| Crystal | Space group | Theory | Remark | Energy of mixing from Zn2Ti3O8 and Cd2Ti3O8 in the R-3m structure [meV/atom] |
|---|---|---|---|---|
| ZnCdTi3O8 | R3m | WC | doubtful: it includes the strain energy of another functional's geometry | 14.66 |